Al$_{2}$InN$_{8}$Sc$_{3}$Y$_{2}$ in #25, applied [100]–[010] shear of +1.8%
functional: GGA-PBE
calculated lowest direct bandgap: 0.718 eV